DFT results

1. P21 Te2O5(001) on P63mc GaN(10-10): r2SCAN+rVV10 with HSE06 band edges valence-band offset (film minus the substrate) -1.35 eV, conduction-band offset (film minus the substrate) -1.21 eV
2. P42/mnm MgF2(100) on F-43m GaAs(100): r2SCAN+rVV10 with HSE06 band edges valence-band offset (film minus the substrate) -7.11 eV, conduction-band offset (film minus the substrate) 1.21 eV
3. AgAlTe2 (101)/BaF2 (111) heterojunction, lattice match 2: r2SCAN+rVV10 with HSE06 band edges valence-band offset (film minus the substrate) 4.67 eV, conduction-band offset (film minus the substrate) -2.20 eV
4. P3121 GaPO4(0001) on P63/mmc WSe2(0001): r2SCAN+rVV10 with HSE06 band edges valence-band offset (film minus the substrate) -3.19 eV, conduction-band offset (film minus the substrate) 2.11 eV
5. Pd3P2S8 (0001)/hexagonal MoTe2 (0001) heterojunction: r2SCAN+rVV10 with HSE06 band edges valence-band offset (film minus the substrate) -1.77 eV, conduction-band offset (film minus the substrate) -0.453 eV
6. R-3 ZnPtF6(01-12) on P-3m1 MgCl2(0001): r2SCAN+rVV10 with HSE06 band edges valence-band offset (film minus the substrate) -1.28 eV, conduction-band offset (film minus the substrate) -4.01 eV
7. Y2SiO5 (20-1)/AgTaF6 (110) heterojunction: r2SCAN+rVV10 with HSE06 band edges valence-band offset (film minus the substrate) 0.129 eV, conduction-band offset (film minus the substrate) 1.49 eV
8. hexagonal Si3N4 (10-10)/BaO2 (001) heterojunction: r2SCAN+rVV10 with HSE06 band edges valence-band offset (film minus the substrate) 0.171 eV, conduction-band offset (film minus the substrate) 2.11 eV
9. SrBi2O4 (100)/BeAl2O4 (010) heterojunction: r2SCAN+rVV10 with HSE06 band edges valence-band offset (film minus the substrate) 1.67 eV, conduction-band offset (film minus the substrate) -3.20 eV
10. Bi2GeTe4 (0001)/NaMgAs (001) heterojunction: r2SCAN+rVV10 with HSE06 band edges valence-band offset (film minus the substrate) -0.801 eV, conduction-band offset (film minus the substrate) -2.21 eV
11. Pnma Sb2Se3(100) on Fm-3m Ar(100): r2SCAN+rVV10 with HSE06 band edges valence-band offset (film minus the substrate) 5.58 eV, conduction-band offset (film minus the substrate) -3.49 eV
12. AgScSe2 (10-10)/ZnO (0001)A heterojunction: r2SCAN+rVV10 with HSE06 band edges valence-band offset (film minus the substrate) 1.94 eV, conduction-band offset (film minus the substrate) 0.771 eV
13. Sb2TeSe2 (0001)/CuInSe2 (101) heterojunction: r2SCAN+rVV10 with HSE06 band edges valence-band offset (film minus the substrate) 0.187 eV, conduction-band offset (film minus the substrate) -0.0508 eV
14. P63/mmc GaS(0001) on Fm-3m SnTe(110), fit 2: r2SCAN+rVV10 with HSE06 band edges valence-band offset (film minus the substrate) -1.72 eV, conduction-band offset (film minus the substrate) 0.298 eV
15. P-3m1 BaMg2P2(0001) on F-43m GaP(111)B, fit 2: r2SCAN+rVV10 with HSE06 band edges valence-band offset (film minus the substrate) -1.23 eV, conduction-band offset (film minus the substrate) -1.68 eV
16. Sc2Te3 (001)/Sr2SnS4 (100) heterojunction, lattice match 2: r2SCAN+rVV10 with HSE06 band edges valence-band offset (film minus the substrate) 2.00 eV, conduction-band offset (film minus the substrate) -1.26 eV
17. YScO3 (001)/hexagonal Si3N4 (10-10) heterojunction: r2SCAN+rVV10 with HSE06 band edges valence-band offset (film minus the substrate) -1.76 eV, conduction-band offset (film minus the substrate) -1.24 eV
18. tetragonal ZrO2 (100)/Ca5P3O12F (11-20) heterojunction: r2SCAN+rVV10 with HSE06 band edges valence-band offset (film minus the substrate) 0.0888 eV, conduction-band offset (film minus the substrate) -1.76 eV
19. F-43m GaP(110) on Pnma GeSe(001): r2SCAN+rVV10 with HSE06 band edges valence-band offset (film minus the substrate) -0.239 eV, conduction-band offset (film minus the substrate) 0.642 eV
20. PbS (100)/Ca4Bi2O (001) heterojunction: r2SCAN+rVV10 with HSE06 band edges valence-band offset (film minus the substrate) -0.894 eV, conduction-band offset (film minus the substrate) -1.37 eV
21. Lu2O3 (110)/cubic ZnS (110) heterojunction: r2SCAN+rVV10 with HSE06 band edges valence-band offset (film minus the substrate) -1.69 eV, conduction-band offset (film minus the substrate) 0.618 eV
22. SrTiO3 (100)/Cu2CdSnTe4 (001) heterojunction: r2SCAN+rVV10 with HSE06 band edges valence-band offset (film minus the substrate) -1.64 eV, conduction-band offset (film minus the substrate) 1.18 eV
23. CuCl (110)/Ca2Si (011) heterojunction: r2SCAN+rVV10 with HSE06 band edges valence-band offset (film minus the substrate) -1.75 eV, conduction-band offset (film minus the substrate) -0.0669 eV
24. CsBr (100)/Si (100) heterojunction: r2SCAN+rVV10 with HSE06 band edges valence-band offset (film minus the substrate) -3.12 eV, conduction-band offset (film minus the substrate) 1.33 eV